DFT results

1. Fr2SbH (I4mm): r2SCAN+rVV10 E_compound − E_competing phases -3 meV per atom
2. AgInO(AsO4) (P-1): DFT (r2SCAN) E_compound − E_competing phases 72 meV per atom, E_coh 3.97 eV atom⁻¹
3. Mn3InGaAs4 (P3m1): r2SCAN+rVV10 E_compound − E_competing phases 48 meV per atom
4. ThSb (Fm-3m): r2SCAN+rVV10 E_compound − E_competing phases -46 meV per atom
5. BiB4N4 (R-3m): vdW-DF3-opt2 E_compound − E_competing phases 70 meV per atom, electronic density of states at the Fermi level N(E_F) 0.05 per eV per atom
6. CoPdGe (Cmcm): DFT (r2SCAN) E_compound − E_competing phases 96 meV per atom, E_coh 4.43 eV atom⁻¹, electronic density of states at the Fermi level N(E_F) 0.32 per eV per atom
7. Ru2IrO5 (Pmn21): DFT (r2SCAN) E_compound − E_competing phases 54 meV per atom, E_coh 5.26 eV atom⁻¹, electronic density of states at the Fermi level N(E_F) 0.47 per eV per atom
8. ZrTiO3 (Cc): r2SCAN+U E_compound − E_competing phases 75 meV per atom